Calculated properties

Formula & Space group & Case & Theory & Surface energy per unit area [J/m^2] \\
\hline
palladium diselenide(001) surface & Pa$\bar{3}$ & 9.4 Å film & PET-OMAD-S (machine-learned potential) & 0.32 \\